r²SCAN+U fit to orders predicts that Cl3RbV (P63/mmc, No. 194) (transition: Néel) has a Curie-Weiss temperature from energy mapping of -515 K, a magnon bandwidth from energy mapping of 81 meV and a magnon velocity v_m by energy-mapping analysis of 37.0 km s⁻¹.

r²SCAN+U+rVV10 fit to orders predicts that BCl4I2W (Pmma, No. 51) (transition: Néel) has a Curie-Weiss temperature from energy mapping of -924 K, a magnon bandwidth from energy mapping of 135 meV and a magnon velocity v_m by energy-mapping analysis of 66.7 km s⁻¹.